Compound & System & Theory & Mn 3d share of the orbital emptied by vertical ionization [%] & C 2p share of the orbital emptied by vertical ionization [%] & O 2p share of the orbital emptied by vertical ionization [%] & Share of the orbital emptied by vertical ionization that lies outside the free atoms' occupied shells [%] & Root-mean-square radius of the orbital emptied by vertical ionization [Å] \\
\hline
gaseous Mn(MeCp)(CO) & name: carbonyl(methylcyclopentadienyl)manganese & ωB97M-V//ωB97X-D3(BJ) & 46 & 33 & 17 & 4 & 1.6 \\
gaseous MnH(CO) & name: carbonylhydridomanganese & ωB97M-V//ωB97X-D3(BJ) & 44 & 34 & 18 & 5 & 1.5 \\